Formula; Functional; Remark; Activation energy from the adsorbed reactant [eV]
reaction Ti(cyclo[CCHCHCHCH])Cl3* → TiCl3* + cyclo[CCHCHCHCH]* on Al-terminated γ-TiAl(110); RPBE//rev-vdW-DF2; the top lies below the separated reactants or products; 0.49
MoOBr₂* → MoOBr* + Br* on Mo(110); optB88-vdW//rev-vdW-DF2; the same calculation in rev-vdW-DF2 missed its lab check; 0.10